{"formula": "Cu3Al2GaS6", "sg": "C2/m", "xc": "r²SCAN", "energy of formation [eV per atom]": -0.74}
{"formula": "HfVCS", "sg": "P-6m2", "xc": "PET-MAD-S 1.6 (machine-learned potential)", "energy of formation [eV per atom]": -1.17}